* Hf-Zr-Si-O glass (cation ratio Hf:Zr:Si = 60:28:12): r2SCAN meta-GGA (remark: a learned potential made the glass) static dielectric constant 18.6
* amorphous Sb20Ge14S66: r²SCAN with HSE06's shift (remark: a learned potential made the glass) refractive index at 1550 nm 2.394
* zinc gallium silicon oxide glass (Zn0.58Ga0.24Si0.18O1.3): r²SCAN with HSE06's shift (remark: a learned potential made the glass) refractive index at 633 nm 1.835
* niobium tantalum zirconium oxide glass (Nb0.36Ta0.34Zr0.3O2.35): r²SCAN+rVV10 (remark: a learned potential made the glass) density 5.918 g/cm³, Young's modulus 105 GPa, mean coordination of the cations 5.96, mean bond length 2.027 Å, formation energy -3.13 eV/atom